Simulation summary

Within r2SCAN on r2SCAN+rVV10 geometries, one Ar atom in a-Y2Si2O7 (at one cell's bottleneck, in a ring of 3 Y, 2 Si and 5 O atoms, centred 1.37 Å from the nearest atom of the undisturbed glass, closest contact Ar to O 2.49 Å) (remark: not checked against measurements; a learned potential made the glass; bonds of the glass change) is found to have a barrier to permeation (highest point of the easiest path through the glass, relative to the free gas) of 4.16 eV and a barrier to diffusion (highest point of the easiest path through the glass, relative to the lowest site) of 3.15 eV.
Within r2SCAN+rVV10, one He atom in a-Y2O3 (at one cell's bottleneck, in a ring of 3 Y and 3 O atoms, centred 1.93 Å from the nearest atom of the undisturbed glass, closest contact He to O 2.12 Å) (remark: not checked against measurements; a learned potential made the glass) is found to have a barrier to permeation (highest point of the easiest path through the glass, relative to the free gas) of 1.40 eV, a barrier to diffusion (highest point of the easiest path through the glass, relative to the lowest site) of 1.13 eV and a zero-point correction to the barrier to permeation of 0.09 eV.